Calculated properties

We ran HISS on an O vacancy with added N near the interface of amorphous Al2O3 on amorphous InGaZnO4 (5.1 Å into the amorphous Al2O3 from interface 2) (remark: one site in one model; one charge is only metastable; the defect moves or rebonds away from this site; a nearby site is lower; a lower state of another sort isn't counted; includes a wider rearrangement of the stack; an unsure charge correction; the same calculation in HSE06 missed its lab check) and found that its Fermi level above the amorphous InGaZnO$_{4}$ VBM at which charge states +4 and +3 have equal formation energy is 3.61 eV.
When near-interface Zn_Si in an a-SiO$_{2}$/a-InGaZnO$_{4}$ stack (at a depth of 1.0 Å in amorphous SiO$_{2}$ from interface 1, 4-fold coordinated by O) is calculated with r2SCAN (remark: one site in one model; a metastable level in HSE06; not converged with the cell's size; the same calculation in HSE06 missed its lab check), the Fermi level above the amorphous InGaZnO$_{4}$ VBM at which charge states 0 and -1 have equal formation energy is 0.22 eV and the Fermi level above the amorphous InGaZnO$_{4}$ VBM at which charge states -1 and -2 have equal formation energy is 0.54 eV.
We ran r2SCAN on C substituting for O, with H added, near the a-HfO$_{2}$/a-InGaZnO$_{4}$ interface (in the amorphous InGaZnO$_{4}$, 0.9 Å away from interface 1) (remark: one site in one model; one charge is only metastable; includes a wider rearrangement of the stack; an unsure charge correction; the same calculation in HSE06 missed its lab check) and found that its Fermi level above the amorphous InGaZnO$_{4}$ VBM at which charge states +3 and +2 have equal formation energy is 4.18 eV and its Fermi level above the amorphous InGaZnO$_{4}$ VBM at which charge states +3 and -1 have equal formation energy is 2.69 eV.